First-principles data

According to r²SCAN+rVV10, the reaction O-H* + MoO2Cl2 → O-MoO2Cl* + HCl at a full inhibitor layer of butylamine (bound by BuNH2 + OH* → C4H10N* + H2O; 3.6 per nm²) on a-Al2O3 slab with 7.2 surface OH per nm² (A = 1.11 nm² per cell) (remark: an unconfirmed saddle; one patch of a glass that a learned potential made; the slab has a lower form) has a reacting H-Cl distance at the transition state of 1.54 Å, a reacting Mo-O distance at the transition state of 1.94 Å, a reacting O-H distance at the transition state of 1.20 Å and a reacting Mo-Cl distance at the transition state of 3.22 Å.

At the r²SCAN+rVV10 level, the reaction [C2H4S2]H* + HfCl4 → [C2H4S2]HfCl3* + HCl at a full inhibitor layer of 1,2-ethanedithiol (bound by ethanedithiol + NH2* → C2H5S2* + NH3; 3.4 per nm²), less one molecule per cell, on amorphous Si3N4 surface with 4.3 NH2 nm⁻² and 4.3 NH nm⁻² (A = 1.16 nm² per cell) (remark: one patch of a glass that a learned potential made; the reference layer relaxed to a lower form; the slab has a lower form) shows a reacting H-Cl distance at the transition state of 1.37 Å, a reacting Hf-S distance at the transition state of 2.45 Å, a reacting S-H distance at the transition state of 1.97 Å and a reacting Hf-Cl distance at the transition state of 3.24 Å.

According to r²SCAN+rVV10, the reaction O-H* + MoCl5 → O-MoCl4* + HCl at a full inhibitor layer of trimethoxy(phenyl)silane (bound by SiPh(OMe)3 + H* → SiC8H11O2* + CH4O; 2.1 per nm²), less one molecule per cell, on a-SiO2 slab with 4.1 surface OH per nm² (A = 1.45 nm² per cell) (remark: one patch of a glass that a learned potential made; the reference layer relaxed to a lower form; the slab has a lower form) has a reacting H-Cl distance at the transition state of 1.46 Å, a reacting Mo-O distance at the transition state of 1.97 Å, a reacting O-H distance at the transition state of 1.33 Å and a reacting Mo-Cl distance at the transition state of 2.66 Å.

According to r²SCAN+rVV10, the reaction O-H* + HfCl4 → O-HfCl3* + HCl at a full inhibitor layer of (dimethylamino)trimethylsilane (bound by SiMe3(NMe2) + H* → SiC3H9* + C2H7N; 3.9 per nm²), less one molecule per cell, on a-Ta2O5 slab with 4.7 surface OH per nm² (A = 1.27 nm² per cell) (remark: one patch of a glass that a learned potential made; the slab has a lower form) has a reacting H-Cl distance at the transition state of 1.33 Å, a reacting Hf-O distance at the transition state of 1.96 Å, a reacting O-H distance at the transition state of 1.75 Å and a reacting Hf-Cl distance at the transition state of 2.75 Å.

At the r²SCAN+rVV10 level, the reaction O-H* + MoO2Cl2 → O-MoO2Cl* + HCl at a full inhibitor layer of butylphosphonic acid (bound by BuPO3H2 + OH* → PC4H10O3* + H2O; 3.4 per nm²) on a-TiO2 slab with 4.1 surface OH per nm² (A = 1.46 nm² per cell) (remark: an unconfirmed saddle; one patch of a glass that a learned potential made) shows a reacting H-Cl distance at the transition state of 1.39 Å, a reacting Mo-O distance at the transition state of 2.19 Å, a reacting O-H distance at the transition state of 1.59 Å and a reacting Mo-Cl distance at the transition state of 3.11 Å.

At the r²SCAN+rVV10 level, the reaction O-H* + HfCl4 → O-HfCl3* + HCl at a full inhibitor layer of trimethoxy(phenyl)silane (bound by SiPh(OMe)3 + H* → SiC8H11O2* + CH4O; 2.5 per nm²) on amorphous HfO2 with 6.7 OH per nm² (1.19 nm² cell) (remark: an unconfirmed saddle; one patch of a glass that a learned potential made; other bonds change too) shows a reacting H-Cl distance at the transition state of 1.37 Å, a reacting Hf-O distance at the transition state of 1.95 Å, a smallest of 3 reacting O–H interatomic distances at the saddle point of 0.98 Å, a largest of 3 reacting O–H interatomic distances at the saddle point of 2.12 Å and a reacting Hf-Cl distance at the transition state of 4.38 Å.

According to r²SCAN+rVV10, the reaction O-H* + HfCl4 → O-HfCl3* + HCl at a full inhibitor layer of aniline (bound by aniline + OH* → C6H6N* + H2O; 2.3 per nm²) on m-ZrO2(-111) hydroxylated with 4.5 bridging OH nm⁻² (A = 1.33 nm² per cell) (remark: an unconfirmed saddle) has a reacting H-Cl distance at the transition state of 1.31 Å, a reacting Hf-O distance at the transition state of 2.08 Å, a reacting O-H distance at the transition state of 1.93 Å and a reacting Hf-Cl distance at the transition state of 4.12 Å.

According to r²SCAN+rVV10, the reaction O-H* + HfCl4 → O-HfCl3* + HCl at a full inhibitor layer of aniline (bound by aniline + OH* → C6H6N* + H2O; 4.2 per nm²) on Cu2O(100) with bridging OH at an areal density of 5.6/nm², standing in for copper's native oxide (A = 1.43 nm² per cell) has a reacting H-Cl distance at the transition state of 1.34 Å, a reacting Hf-O distance at the transition state of 2.01 Å, a reacting O-H distance at the transition state of 1.69 Å and a reacting Hf-Cl distance at the transition state of 2.66 Å.